Simulation summary

compound & space group & case & experiment & functional & remark & result \\
\hline
Nb$_2$VMn$_3$ & P4/mmm & - & - & hybrid DFT (HSE06) & without LO-TO splitting & highest zone-center phonon 364 cm⁻¹ \\
Y$_4$MnFeZn$_2$C$_2$ & I4/mmm & - & - & hybrid DFT (HSE06) & doubtful & volume 19.5 Å³ per atom \\
CaIn$_2$GaAl & I$\bar{4}$m2 & - & - & DFT (r2SCAN) & - & volume 24.4 Å³ per atom \\
Pb3Sn2SeTe4 & R-3m & +1.6% biaxial strain in the (11-20) plane, other dimensions held & - & DFT (PBEsol) & without LO-TO splitting & highest zone-center phonon 130 cm⁻¹ \\
Y$_2$In$_2$SeS$_5$ & P1 & - & - & DFT (PBEsol) & - & transverse speed of sound in a polycrystal 2.063 km/s; elastic Debye temperature 240.4 K \\
SrCaZnTeO6 & Cm & - & - & hybrid DFT (HSE06) & - & lowest optical phonon at the zone centre (negative if imaginary) 33.05 cm⁻¹ \\
LaLuP$_2$ & R$\bar{3}$m & - & - & PET-OMAD-S (machine-learned potential) & - & elastic constant C44 53.49 GPa; Poisson's ratio (Hill average) 0.325; longitudinal speed of sound in a polycrystal 4.118 km/s; transverse speed of sound in a polycrystal 2.096 km/s; elastic Debye temperature 244.0 K \\
Zn$_3$Hg$_3$Se$_5$Te & P3m1 & - & - & AM05 & - & volume 26.8 Å³ per atom \\
ZrTa$_3$Si$_4$Te$_4$ & I4mm & - & - & DFT (LDA) & - & density of states within about 0.4 eV of the Fermi level 0.400 states/eV per atom \\
MgLi$_2$SiSe$_4$ & I$\bar{4}$2m & - & - & DFT (PBEsol) & - & lowest optical phonon at the zone centre (negative if imaginary) 65.46 cm⁻¹; mean electronic relative permittivity 5.098; long-wavelength refractive index (mean over directions) 2.258; birefringence (extraordinary less ordinary index) -0.020 \\
MgNi$_2$AsP & Fmm2 & - & - & HSE12 & - & volume 14.0 Å³ per atom \\
GaAlPAs & R3m & -1% uniaxial strain parallel to [0001] & - & DFT (LDA) & - & energy relative to the unstrained cell 1.004 meV/atom; uniaxial stress, positive in tension -1.470 GPa \\
FrPtH$_2$ & Cmcm & - & - & DFT (PBEsol) & - & lowest optical phonon at the zone centre (negative if imaginary) 13.78 cm⁻¹ \\
TaNb$_3$AsBi$_3$ & Pmm2 & +1.2% uniaxial strain parallel to [010] & - & DFT (PBEsol) & - & volume 21.2 Å³ per atom \\
Pb$_2$TiNbO$_6$ & P4/mmm & - & - & SCAN+rVV10 & - & volume 12.7 Å³ per atom \\
CsRbPb$_2$STe$_2$ & Cm & +5.4% [001]/[010] shear strain & - & DFT (r2SCAN) & - & energy relative to the unstrained cell 2.647 meV/atom; shear stress 0.344 GPa \\
Cd$_6$S$_5$Te & Cm & - & - & DFT (PBEsol) & - & bulk modulus 56 GPa \\
Mg$_3$Te$_2$S & Cc & pressure: 1 GPa & - & hybrid DFT (HSE06) & - & calculated smallest direct gap 3.264 eV \\
Zn4SeTe3 & P4/mmm & - & - & DFT (PBEsol) & - & elastic constant C33 104.0 GPa; elastic constant C44 24.83 GPa; Poisson's ratio (Hill average) 0.298; longitudinal speed of sound in a polycrystal 3.930 km/s; transverse speed of sound in a polycrystal 2.109 km/s; elastic Debye temperature 251.5 K \\
CuPtB$_2$ & I$\bar{4}$m2 & pressure: 4.5 GPa & - & r2SCAN-L & - & volume 12.5 Å³ per atom \\
ZrNbVN3 & Cm & - & - & DFT (PBEsol) & - & phonon-limited resistivity at 300 K 35.6 μΩ cm \\
BaSiO3 & R-3m & -4.5% uniaxial strain along [1-100] & - & AM05 & - & calculated band gap 3.74 eV \\
YScCS & P63mc & - & - & PET-MAD-S 1.6 (machine-learned potential) & - & volume 17.4 Å³ per atom \\
SnZrI$_5$Cl & P1 & - & - & PET-OMAD-S (machine-learned potential) & - & volume 37.4 Å³ per atom \\
RbKAgAs & P2$_1$/m & - & - & DFT (LDA) & - & electron effective mass 0.35 electron masses \\
ZnCuSb$_2$ & Amm2 & - & - & DFT (r2SCAN) & - & volume 22.2 Å³ per atom \\
InSiS$_3$ & P$\bar{3}$1m & biaxial ε$_∥$ = -0.5%, (0001) plane & - & rVV10 & without LO-TO splitting & highest zone-center phonon 552 cm⁻¹ \\
Cd3MgSTe3 & P3m1 & - & - & DFT (PBEsol) & without LO-TO splitting & highest zone-center phonon 280 cm⁻¹ \\
Sr$_6$ZrO$_8$ & Fm$\bar{3}$m & - & - & DFT (r2SCAN) & - & mean electronic relative permittivity 3.387; long-wavelength refractive index (mean over directions) 1.841; birefringence (extraordinary less ordinary index) 0.000 \\
Ti$_2$MoAl & Ama2 & - & - & PET-MAD-S 1.6 (machine-learned potential) & - & lowest optical phonon at the zone centre (negative if imaginary) 113.7 cm⁻¹ \\
L21 MnCo$_2$Sn & - & +2.25% [110]/[001] shear strain & unstrained MnCo2Sn (L2_1, Fm-3m): ordered moment 3.6 μB (for Mn) & PBEsol+SOC & - & density of states within about 0.2 eV of the Fermi level 0.334 states/eV per atom; largest spin moment on one atom 3.165 μB; largest orbital moment on one atom, in size 0.034 μB \\
VCr$_3$B$_2$ & Fmm2 & -0.8% uniaxial strain parallel to [001] & - & DFT (r2SCAN) & - & density of states within about 0.2 eV of the Fermi level 0.743 states/eV per atom; energy relative to the unstrained cell 0.827 meV/atom; uniaxial stress, positive in tension -3.485 GPa \\